First-principles data

DFT-r2SCAN predicts that a defect pair of N on the O site and Al on the Hf site (NO–AlHf) in ferroelectric orthorhombic hafnium(IV) oxide (charge +3, at a 3-fold site of O, C1 symmetry, local vibrational mode: the highest of 2) (remark: its lab check passed, but had no case like this) has a harmonic ¹⁴N → ¹⁵N isotope shift for the defect N atom of -22.7 cm⁻¹ and a change in harmonic vibrational frequency on ¹⁸O labelling of one ¹⁶O lying 1.34 Å from the N of the defect of -17.2 cm⁻¹.

DFT-r2SCAN predicts that Mg on Si's site in 4H-SiC in P63mc (4H polytype, charge -1, nearly C3v symmetry, local vibrational mode: the 3rd highest of 4, mostly of atoms other than the defect's Mg, in a phonon gap) (remark: its lab check passed, but had no case like this) has a ²⁴Mg → ²⁶Mg isotope shift of the harmonic frequency (defect Mg atom substituted) of -1.2 cm⁻¹ and a ¹²C→¹³C isotope shift of the harmonic frequency for one C atom 2.09 Å from the defect's Mg of -15.5 cm⁻¹.

DFT-r2SCAN gives a defect pair of Sn on the Ga site and N on the As site (SnGa–NAs) in cubic gallium monoarsenide (charge -1, C3v symmetry, local vibrational mode: the only one, 2-fold degenerate) a harmonic ¹⁴N → ¹⁵N isotope shift for the defect N atom of -18.7 cm⁻¹.

DFT-r2SCAN predicts that a defect pair of interstitial F and In on the Ga site (Fᵢ–In_Ga) in wurtzite gallium mononitride in P6₃mc, no. 186 (charge -1, Cs symmetry, local vibrational mode: the 2nd highest of 7 found about its light atoms, mostly of atoms other than the defect's F) (remark: further local modes may be missing) has an isotopic shift in harmonic frequency on replacing ¹⁴N with ¹⁵N at a site 2.33 Å from the defect's F of -19.9 cm⁻¹.

DFT-r2SCAN predicts that a defect pair of N on the O site and N on the O site (NO–NO) in rutile germanium(IV) oxide in P4₂/mnm, no. 136 (charge -1, C1 symmetry, local vibrational mode: the highest of 2) (remark: its lab check passed, but had no case like this) has a harmonic wavenumber shift Δν for double ¹⁵N-for-¹⁴N substitution of the defect's two nitrogen atoms of -25.6 cm⁻¹ and a Δω_harm (¹⁶O → ¹⁸O at a nearby O site) of -4.5 cm⁻¹.